Crystal, Space group, Case, Functional, Result
Cs2CuGaCl6, Fm-3m, -, PBE, average volume per atom 26.3 Å³/atom
rhombohedral TiLa2PbO6, R-3, at p = 3 GPa, WC, calculated min. direct gap 2.097 eV